- reaction Ru(cymene)(tmm)* → Ru(tmm)* + cymene* on Ru(0001) precovered with 1.9 tmm per nm², 1.59 nm² cell, cymene: p-cymene, tmm: trimethylenemethane: harmonic transition-state theory on r2SCAN+rVV10//rev-vdW-DF2 (remark: the same calculation in rev-vdW-DF2 missed its lab check on clean surfaces' barriers; DFT didn't follow the whole path; may be too fast, as any rise to the separated fragments isn't counted) base-10 logarithm of the forward reaction rate constant in s⁻¹ at 200 °C -1.0, base-10 logarithm of the forward reaction rate constant in s⁻¹ at 300 °C 1.5, base-10 logarithm of the forward reaction rate constant in s⁻¹ at 400 °C 3.3, log10 of the reactive sticking coefficient at 300 °C, neglecting site blocking by the layer -6.5
- Ni(CH2CHCH2)2* → Ni(CH2CHCH2)* + CH2CHCH2* on the Ni/Si-terminated NiSi(111) surface with 7.8 preadsorbed Ni atoms/nm², simulation cell of 1.16 nm² in the surface plane: harmonic transition-state theory on optB88-vdW//rev-vdW-DF2 (remark: the same calculation in rev-vdW-DF2 missed its lab check on clean surfaces' barriers; an adsorbed state may be short-lived; the barrier may be far too high, as the path may not begin at the reactant's lowest pose; may be too fast, as any rise to the separated fragments isn't counted) base-10 logarithm of the forward reaction rate constant in s⁻¹ at 200 °C 8.5, base-10 logarithm of the forward reaction rate constant in s⁻¹ at 300 °C 9.3, base-10 logarithm of the forward reaction rate constant in s⁻¹ at 400 °C 9.8
- the reaction Ru(acac)2(CO)2* → Ru(acac)(CO)2* + acac* on Al-terminated RuAl(100) precovered with 22.3 Ru per nm², 1.61 nm² cell, acac: acetylacetonate: harmonic transition-state theory on RPBE//rev-vdW-DF2 (remark: the program warned about an electronic state; the search may have missed a lower arrangement of the layer; DFT didn't follow the whole path; may be too fast, as any rise to the separated fragments isn't counted) base-10 logarithm of the forward reaction rate constant in s⁻¹ at 200 °C 7.7, base-10 logarithm of the forward reaction rate constant in s⁻¹ at 300 °C 8.6, base-10 logarithm of the forward reaction rate constant in s⁻¹ at 400 °C 9.2, log10 of the reaction probability per gas-surface collision at 300 °C 0.0
- Al(CH3)3Cl* + ZrCl3* → Al(CH3)2Cl* + Zr(CH3)Cl3* over Al-terminated ZrAl3(110) in the D0_23 structure: harmonic transition-state theory on r2SCAN+rVV10//rev-vdW-DF2 (remark: the same calculation in rev-vdW-DF2 missed its lab check on barriers; the path's real top is probably higher; only an estimate, as no saddle converged) log10(kf/s⁻¹) at 200 °C, per site at unit coverages 11.2, log10(kf/s⁻¹) at 300 °C, per site at unit coverages 11.4, log10(kf/s⁻¹) at 400 °C, per site at unit coverages 11.6, log₁₀(k_−1/s⁻¹), reverse step, per site with θ = 1 for each reacting adsorbate, T = 300 °C 1.3
- the reaction Ni(CH2CHCH2)2* → Ni(CH2CHCH2)(CH2CCH2)* + H* on Si-terminated NiSi2(111) precovered with 5.2 CH3 per nm², 1.15 nm² cell: harmonic transition-state theory on rev-vdW-DF2 (remark: this method missed its lab check on clean surfaces' barriers; the surface itself rearranges; may be too fast, as any rise to the separated fragments isn't counted) base-10 logarithm of the forward reaction rate constant in s⁻¹ at 200 °C -2.8, base-10 logarithm of the forward reaction rate constant in s⁻¹ at 300 °C -0.1, base-10 logarithm of the forward reaction rate constant in s⁻¹ at 400 °C 1.9, log10 of the reactive sticking coefficient at 300 °C, neglecting site blocking by the layer -5.5
- Si3H8* → SiH3SiH2SiH2* + H* on Si-terminated TaSi2(10-12) with 11.8 Si/nm² preadsorbed, simulation cell of 1.53 nm² in the surface plane: harmonic transition-state theory on RPBE//rev-vdW-DF2 (remark: the reactant is unbound in this method, so this means little) base-10 logarithm of the forward reaction rate constant in s⁻¹ at 200 °C 7.7, base-10 logarithm of the forward reaction rate constant in s⁻¹ at 300 °C 8.4, base-10 logarithm of the forward reaction rate constant in s⁻¹ at 400 °C 8.9
- acetylacetonate release MoO(acac)* → MoO* + acac* on molybdenum (321), acac: acetylacetonate: harmonic transition-state theory on rev-vdW-DF2 (remark: this method missed its lab check on barriers) base-10 logarithm of the forward reaction rate constant in s⁻¹ at 200 °C 6.0, base-10 logarithm of the forward reaction rate constant in s⁻¹ at 300 °C 7.3, base-10 logarithm of the forward reaction rate constant in s⁻¹ at 400 °C 8.2, log₁₀(k_−1/s⁻¹), reverse step, per site with θ = 1 for each reacting adsorbate, T = 300 °C 9.0
- CH3C(CH)N* → CH2C(CH)N* + H* step on the (101) face of Al/Cu-terminated θ-CuAl2: harmonic transition-state theory on r2SCAN+rVV10//rev-vdW-DF2 (remark: the same calculation in rev-vdW-DF2 missed its lab check on barriers; the surface itself rearranges) base-10 logarithm of the forward reaction rate constant in s⁻¹ at 200 °C -0.1, base-10 logarithm of the forward reaction rate constant in s⁻¹ at 300 °C 2.1, base-10 logarithm of the forward reaction rate constant in s⁻¹ at 400 °C 3.6, log₁₀(k_−1/s⁻¹), reverse step, per site with θ = 1 for each reacting adsorbate, T = 300 °C 3.3
- reaction SiH2I2* → SiHI2* + H* on Si-terminated MnP-type RhSi(011) (axes b < a < c) precovered with 4.4 PF3 per nm², simulation cell of 1.58 nm² in the surface plane: harmonic transition-state theory on r2SCAN+rVV10//rev-vdW-DF2 (remark: the same calculation in rev-vdW-DF2 missed its lab check on clean surfaces' barriers) base-10 logarithm of the forward reaction rate constant in s⁻¹ at 200 °C 5.6, base-10 logarithm of the forward reaction rate constant in s⁻¹ at 300 °C 6.7, base-10 logarithm of the forward reaction rate constant in s⁻¹ at 400 °C 7.4, log₁₀(k_−1/s⁻¹), reverse step, per site with θ = 1 for each reacting adsorbate, T = 300 °C 3.8, log10 of the reactive sticking coefficient at 300 °C, neglecting site blocking by the layer -7.0
- bond scission in Ta(CH3O)5* to give Ta(CH3O)4* and CH3O* on the N-terminated ε-TaN(10-11) slab: harmonic transition-state theory on RPBE//rev-vdW-DF2 base-10 logarithm of the forward reaction rate constant in s⁻¹ at 200 °C 10.1, base-10 logarithm of the forward reaction rate constant in s⁻¹ at 300 °C 10.6, base-10 logarithm of the forward reaction rate constant in s⁻¹ at 400 °C 10.9, log₁₀(k_−1/s⁻¹), reverse step, per site with θ = 1 for each reacting adsorbate, T = 300 °C 0.5, log10 of the reaction probability per gas-surface collision at 300 °C 0.0
- Rh(hfac)(CO)2* → Rh(CF3C(O)CC(CF3)O)(CO)2* + H* on Rh(211) at 5.6 O per nm² precoverage, 1.78 nm² cell, hfac: hexafluoroacetylacetonate: harmonic transition-state theory on r2SCAN+rVV10//rev-vdW-DF2 (remark: the same calculation in rev-vdW-DF2 missed its lab check on clean surfaces' barriers; the slab's lower magnetic state isn't used; may be too fast, as any rise to the separated fragments isn't counted) base-10 logarithm of the forward reaction rate constant in s⁻¹ at 200 °C -0.2, base-10 logarithm of the forward reaction rate constant in s⁻¹ at 300 °C 2.1, base-10 logarithm of the forward reaction rate constant in s⁻¹ at 400 °C 3.8, log10 of the reactive sticking coefficient at 300 °C, neglecting site blocking by the layer 0.0
- reaction Sc(Me-amd)Cp2* → Sc(cyclo[CCHCHCHCH])(Me-amd)(Cp)* + H* on Al/Sc-terminated Al3Sc(111) precovered with 2.0 Me-amd per nm², 2.03 nm² cell, Me-amd: N,N'-dimethylacetamidinate: harmonic transition-state theory on rev-vdW-DF2 (remark: this method missed its lab check on clean surfaces' barriers; may be too fast, as any rise to the separated fragments isn't counted) base-10 logarithm of the forward reaction rate constant in s⁻¹ at 200 °C 0.2, base-10 logarithm of the forward reaction rate constant in s⁻¹ at 300 °C 2.2, base-10 logarithm of the forward reaction rate constant in s⁻¹ at 400 °C 3.7, log10 of the reactive sticking coefficient at 300 °C, neglecting site blocking by the layer -9.6
- elementary step CHCCHC* → CCHC* + CH* on Ir(111) at an O precoverage of 5.8 nm⁻², simulation cell of 1.03 nm² in the surface plane: harmonic transition-state theory on optB88-vdW//rev-vdW-DF2 (remark: the same calculation in rev-vdW-DF2 missed its lab check on clean surfaces' barriers; the barrier may be too high, as the path starts above the reactants' lowest state; the layer rearranges into a higher form than its reference, and a lower one may exist) base-10 logarithm of the forward reaction rate constant in s⁻¹ at 200 °C -4.7, base-10 logarithm of the forward reaction rate constant in s⁻¹ at 300 °C -1.7, base-10 logarithm of the forward reaction rate constant in s⁻¹ at 400 °C 0.5, log₁₀(k_−1/s⁻¹), reverse step, per site with θ = 1 for each reacting adsorbate, T = 300 °C -1.1
- reaction WO2Cl2* → WOCl2* + O* on Si-terminated tetragonal WSi2(112) precovered with 4.8 CH3 per nm², simulation cell of 1.24 nm² in the surface plane: harmonic transition-state theory on RPBE//rev-vdW-DF2 (remark: the surface itself rearranges; the layer rearranges into a higher form than its reference, and a lower one may exist; the saddle has no imaginary mode on a rigid slab; may be too fast, as any rise to the separated fragments isn't counted; the reactant is unbound in this method, so this means little) base-10 logarithm of the forward reaction rate constant in s⁻¹ at 200 °C 11.7, base-10 logarithm of the forward reaction rate constant in s⁻¹ at 300 °C 11.8, base-10 logarithm of the forward reaction rate constant in s⁻¹ at 400 °C 11.9
- reaction Hf(MeCp)(NH2)* → Hf(MeCp)* + NH2* on Hf/N-terminated HfN(100): harmonic transition-state theory on RPBE//rev-vdW-DF2 base-10 logarithm of the forward reaction rate constant in s⁻¹ at 200 °C -0.4, base-10 logarithm of the forward reaction rate constant in s⁻¹ at 300 °C 1.9, base-10 logarithm of the forward reaction rate constant in s⁻¹ at 400 °C 3.6, log₁₀(k_−1/s⁻¹), reverse step, per site with θ = 1 for each reacting adsorbate, T = 300 °C 9.8
- dissociation step *SiIN(CH3)2 → *N(CH3)2 + *SiI on the (0001) facet of Ti5Si3 terminated by both Si and Ti: harmonic transition-state theory on r2SCAN+rVV10//rev-vdW-DF2 (remark: the same calculation in rev-vdW-DF2 missed its lab check on barriers; run without spin, with rev-vdW-DF2's change with spin added; the program warned about an electronic state) base-10 logarithm of the forward reaction rate constant in s⁻¹ at 200 °C 0.6, base-10 logarithm of the forward reaction rate constant in s⁻¹ at 300 °C 2.9, base-10 logarithm of the forward reaction rate constant in s⁻¹ at 400 °C 4.6, log₁₀(k_−1/s⁻¹), reverse step, per site with θ = 1 for each reacting adsorbate, T = 300 °C 3.3
- transfer of one chlorine atom from RhCl3* to the surface, leaving RhCl2*, on H-modified RhAl(110) (Al/Rh-terminated, 11.9 preadsorbed H/nm²), simulation cell of 1.01 nm² in the surface plane: harmonic transition-state theory on rev-vdW-DF2 (remark: this method missed its lab check on clean surfaces' barriers; it may split as it lands; may be too fast, as any rise to the separated fragments isn't counted) base-10 logarithm of the forward reaction rate constant in s⁻¹ at 200 °C 6.9, base-10 logarithm of the forward reaction rate constant in s⁻¹ at 300 °C 8.0, base-10 logarithm of the forward reaction rate constant in s⁻¹ at 400 °C 8.7
- reaction Ni(cyclo[CCHCHCHCH])(CH2CHCH2)* → Ni(CH2CHCH2)* + cyclo[CCHCHCHCH]* on Ni-terminated δ-Ni2Si(100) (axes b < a < c): harmonic transition-state theory on RPBE//rev-vdW-DF2 (remark: an adsorbate's ring lies on the surface, and has nearly left its metal) base-10 logarithm of the forward reaction rate constant in s⁻¹ at 200 °C 7.9, base-10 logarithm of the forward reaction rate constant in s⁻¹ at 300 °C 8.8, base-10 logarithm of the forward reaction rate constant in s⁻¹ at 400 °C 9.4
- reaction MoBr4* → MoBr3* + Br* on Si-terminated tetragonal MoSi2(112) precovered with 6.5 CH3 per nm², simulation cell of 1.24 nm² in the surface plane: harmonic transition-state theory on RPBE//rev-vdW-DF2 (remark: the surface itself rearranges; the layer rearranges into a higher form than its reference, and a lower one may exist; an adsorbed state may be short-lived; the layer has a lower arrangement that the search missed; may include a further rebuilding of the surface; may be too fast, as any rise to the separated fragments isn't counted; the reactant is unbound in this method, so this means little) base-10 logarithm of the forward reaction rate constant in s⁻¹ at 200 °C -23.4, base-10 logarithm of the forward reaction rate constant in s⁻¹ at 300 °C -17.6, base-10 logarithm of the forward reaction rate constant in s⁻¹ at 400 °C -13.5
- reaction Co(iPr-amd)2* → Co(CH3CH(CH2)NC(CH3)NCH(CH3)CH3)(iPr-amd)* + H* on Co/Si-terminated CoSi(100) precovered with 0.6 iPr-amd per nm², 1.56 nm² cell, iPr-amd: N,N'-diisopropylacetamidinate: harmonic transition-state theory on r2SCAN+rVV10//rev-vdW-DF2 (remark: the same calculation in rev-vdW-DF2 missed its lab check on clean surfaces' barriers; the energy of spin polarization is rev-vdW-DF2's; an adsorbed state may be short-lived; the barrier may be far too high, as the path may not begin at the reactant's lowest pose; the slab's lower magnetic state isn't used; may be too fast, as any rise to the separated fragments isn't counted; may be off by tenths of an eV, from the treatment of spin; may be bound too weakly, as this method favours another spin) base-10 logarithm of the forward reaction rate constant in s⁻¹ at 200 °C -1.2, base-10 logarithm of the forward reaction rate constant in s⁻¹ at 300 °C 1.1, base-10 logarithm of the forward reaction rate constant in s⁻¹ at 400 °C 2.6
- elementary step *CH3CH(CH3)O → *CH3CHCH3 + *O on the Si/Ti-terminated (131) facet of TiSi2 (C54 structure, a < b < c): harmonic transition-state theory on r2SCAN+rVV10//rev-vdW-DF2 (remark: the same calculation in rev-vdW-DF2 missed its lab check on barriers) base-10 logarithm of the forward reaction rate constant in s⁻¹ at 200 °C 4.1, base-10 logarithm of the forward reaction rate constant in s⁻¹ at 300 °C 5.6, base-10 logarithm of the forward reaction rate constant in s⁻¹ at 400 °C 6.7, log₁₀(k_−1/s⁻¹), reverse step, per site with θ = 1 for each reacting adsorbate, T = 300 °C -3.2
- reaction Co(EtCp)2* → Co(EtCp)* + (EtCp)* on Si-terminated CoSi2(111) precovered with 2.7 N(CH3)2 per nm², simulation cell of 1.49 nm² in the surface plane: harmonic transition-state theory on r2SCAN+rVV10//rev-vdW-DF2 (remark: the same calculation in rev-vdW-DF2 missed its lab check on clean surfaces' barriers; may be too fast, as any rise to the separated fragments isn't counted) base-10 logarithm of the forward reaction rate constant in s⁻¹ at 200 °C -13.5, base-10 logarithm of the forward reaction rate constant in s⁻¹ at 300 °C -9.1, base-10 logarithm of the forward reaction rate constant in s⁻¹ at 400 °C -5.9, log10 of the reactive sticking coefficient at 300 °C, neglecting site blocking by the layer -15.9
- reaction HfCpCl3* + SiH3* → HfCpCl2* + SiH3Cl* on Si-terminated HfSi(210) (axes b < c < a): harmonic transition-state theory on rev-vdW-DF2 (remark: this method missed its lab check on barriers) log10(kf/s⁻¹) at 200 °C, per site at unit coverages 4.8, log10(kf/s⁻¹) at 300 °C, per site at unit coverages 6.2, log10(kf/s⁻¹) at 400 °C, per site at unit coverages 7.2, log₁₀(k_−1/s⁻¹), reverse step, per site with θ = 1 for each reacting adsorbate, T = 300 °C 6.7
- the reaction Al(N(CH3)2)Cl* → AlCl* + N(CH3)2* on Al-terminated Ni2Al3(10-11): harmonic transition-state theory on RPBE//rev-vdW-DF2 base-10 logarithm of the forward reaction rate constant in s⁻¹ at 200 °C 5.2, base-10 logarithm of the forward reaction rate constant in s⁻¹ at 300 °C 6.6, base-10 logarithm of the forward reaction rate constant in s⁻¹ at 400 °C 7.5, log₁₀(k_−1/s⁻¹), reverse step, per site with θ = 1 for each reacting adsorbate, T = 300 °C 2.3
- the reaction Cu(acac)* + H* → Cu* + Hacac* on Al/Cu-terminated η2-CuAl(001) (axes b < c < a), Hacac: acetylacetone (enol), acac: acetylacetonate: harmonic transition-state theory on r2SCAN+rVV10//rev-vdW-DF2 (remark: the same calculation in rev-vdW-DF2 missed its lab check on barriers; the saddle is only one stage's, and another may be higher; DFT didn't follow the whole path) log10(kf/s⁻¹) at 200 °C, per site at unit coverages -3.4, log10(kf/s⁻¹) at 300 °C, per site at unit coverages -0.6, log10(kf/s⁻¹) at 400 °C, per site at unit coverages 1.4, log₁₀(k_−1/s⁻¹), reverse step, per site with θ = 1 for each reacting adsorbate, T = 300 °C 4.5
- elementary step AlH(CH3)2* → AlH(CH3)* + CH3* over the Al termination of Al3Ta(110) in the presence of preadsorbed bromine (7.2 atoms/nm²), simulation cell of 1.4 nm² in the surface plane: harmonic transition-state theory on rev-vdW-DF2 (remark: this method missed its lab check on clean surfaces' barriers; the surface itself rearranges; the layer rearranges into a lower form than its reference; the layer has a lower arrangement that the search missed; counts from the reactant's rearranged layer; the top may be too high, as its layer is in a higher form than the reactant's; may include a further rebuilding of the surface) base-10 logarithm of the forward reaction rate constant in s⁻¹ at 200 °C 5.3, base-10 logarithm of the forward reaction rate constant in s⁻¹ at 300 °C 6.4, base-10 logarithm of the forward reaction rate constant in s⁻¹ at 400 °C 7.1
- reaction Ti(N(CH3)2)3(Cp)* → Ti(N(CH3)2)3* + (Cp)* on N/Ti-terminated TiN(100): harmonic transition-state theory on RPBE//rev-vdW-DF2 (remark: the saddle is mainly another motion than the bond's breaking; the reactant is unbound in this method, so this means little) base-10 logarithm of the forward reaction rate constant in s⁻¹ at 200 °C 8.7, base-10 logarithm of the forward reaction rate constant in s⁻¹ at 300 °C 9.6, base-10 logarithm of the forward reaction rate constant in s⁻¹ at 400 °C 10.2
- Br* + SiH4* → HBr* + SiH3* on Si-terminated Mo5Si3(110): harmonic transition-state theory on r2SCAN+rVV10//rev-vdW-DF2 (remark: the same calculation in rev-vdW-DF2 missed its lab check on barriers) log10(kf/s⁻¹) at 200 °C, per site at unit coverages -6.8, log10(kf/s⁻¹) at 300 °C, per site at unit coverages -3.2, log10(kf/s⁻¹) at 400 °C, per site at unit coverages -0.7, log₁₀(k_−1/s⁻¹), reverse step, per site with θ = 1 for each reacting adsorbate, T = 300 °C 7.9
- reaction IrCl(CO)3* → IrCl(CO)2* + CO* on Si-terminated IrSi(011) (axes b < a < c) precovered with 7.6 I per nm², simulation cell of 1.57 nm² in the surface plane: harmonic transition-state theory on r2SCAN+rVV10//rev-vdW-DF2 (remark: the same calculation in rev-vdW-DF2 missed its lab check on clean surfaces' barriers; no saddle was found on the path; may be too fast, as any rise to the separated fragments isn't counted) base-10 logarithm of the forward reaction rate constant in s⁻¹ at 200 °C 7.0, base-10 logarithm of the forward reaction rate constant in s⁻¹ at 300 °C 8.5, base-10 logarithm of the forward reaction rate constant in s⁻¹ at 400 °C 9.6, log10 of the reactive sticking coefficient at 300 °C, neglecting site blocking by the layer -2.9
- CCHCHCHO(ads) → CHCHCHC(ads) + O(ads) on the Pt(111) surface: harmonic transition-state theory on RPBE//rev-vdW-DF2 base-10 logarithm of the forward reaction rate constant in s⁻¹ at 200 °C -4.1, base-10 logarithm of the forward reaction rate constant in s⁻¹ at 300 °C -1.1, base-10 logarithm of the forward reaction rate constant in s⁻¹ at 400 °C 1.0, log₁₀(k_−1/s⁻¹), reverse step, per site with θ = 1 for each reacting adsorbate, T = 300 °C 3.4